First-principles data

Nb2Co7 (C2/m) was studied in PBEsol, where its electronic DOS in a window of about ±0.2 eV centered on the Fermi energy equals 1.464 states/eV per atom, its spin polarization P close to the Fermi level equals -46.66 %, its Hill shear modulus equals 90.07 GPa, its Young's modulus (Voigt–Reuss–Hill average) equals 239.6 GPa, its largest local magnetic moment (spin contribution) equals 0.999 Bohr magnetons and its Hill-averaged Poisson ratio equals 0.330.
Within HSE06, a (110)-cut slab of ordered MgZr0.5Ti0.5 (approximately 8 Å thick, with Ag on the outermost Mg sites) (remark: doubtful: the cells may be in different spin or electronic states, so their differences needn't come from the stated change) is found to have an electronic DOS in a window of about ±0.2 eV centered on the Fermi energy of 0.589 states/eV per atom.
Within HSE06, ZrCuGa (11-20) (P-6m2) (4.1 Å thin film) is found to have an electronic DOS in a window of about ±0.2 eV centered on the Fermi energy of 0.839 states/eV per atom.
Within HSEsol, Y3AsS2 (100) (Immm) (3.9 Å thin film) is found to have an electronic DOS in a window of about ±0.2 eV centered on the Fermi energy of 0.623 states/eV per atom.
Within PBEsol+SOC, a (0001)-cut slab of Co3Pd (approximately 8 Å thick, with Cu on the outermost Pd sites) is found to have an electronic DOS in a window of about ±0.2 eV centered on the Fermi energy of 0.867 states/eV per atom, a largest local magnetic moment (spin contribution) of 1.787 Bohr magnetons and a max. abs. orbital moment on a single atom of 0.093 Bohr magnetons.
elemental gallium-III (110) (14.0 Å thin film) was studied in HSE06 (remark: doubtful), where its electronic DOS in a window of about ±0.2 eV centered on the Fermi energy equals 0.319 states/eV per atom.
Within rev-vdW-DF2, an atomically thin sheet of Hf2Zr2S5Te3 (Pm) (3-layer-thick film) is found to have an electronic DOS in a window of about ±0.2 eV centered on the Fermi energy of 0.116 states/eV per atom.
Within r2SCAN, BaPt2Al2 (100) (P4/nmm) (8.9 Å thin film) (remark: doubtful) is found to have an electronic DOS in a window of about ±0.2 eV centered on the Fermi energy of 0.423 states/eV per atom.
Within r2SCAN+SOC, Pd5Au (100) (Cmmm) (7.8 Å thin film) is found to have an electronic DOS in a window of about ±0.2 eV centered on the Fermi energy of 1.683 states/eV per atom.
Within HISS, YPt2Ge (001) (Pnma) (8.3 Å thin film) (remark: doubtful) is found to have an electronic DOS in a window of about ±0.2 eV centered on the Fermi energy of 0.308 states/eV per atom.
Within rVV10, an atomically thin sheet of TaSn4S5Se5 (Cm) (1 monolayer) is found to have an electronic DOS in a window of about ±0.2 eV centered on the Fermi energy of 0.131 states/eV per atom.
The (001) surface of Ag4SnSe5 (I4/m) (8.2 Å film) was studied in HSE06, where its electronic DOS in a window of about ±0.2 eV centered on the Fermi energy equals 0.467 states/eV per atom.
Within r2SCAN+SOC, the (010) surface of Pt2Cu (Cmcm) (11.5 Å film) is found to have an electronic DOS in a window of about ±0.2 eV centered on the Fermi energy of 1.076 states/eV per atom.
A (110) film of Ca2Sn2AsP (about 12 Å thick, with Y for the outermost Ca) was studied in r2SCAN (remark: doubtful), where its electronic DOS in a window of about ±0.2 eV centered on the Fermi energy equals 0.181 states/eV per atom.
The (101) surface of HfTiSi (P4/nmm) (9.9 Å film) was studied in PBEsol, where its electronic DOS in a window of about ±0.2 eV centered on the Fermi energy equals 1.195 states/eV per atom.
Fe4Rh5Zn (P4/mmm) was studied in HSE06, where its electronic DOS in a window of about ±0.2 eV centered on the Fermi energy equals 0.242 states/eV per atom, its spin polarization P close to the Fermi level equals -36.54 % and its largest local magnetic moment (spin contribution) equals 3.721 Bohr magnetons.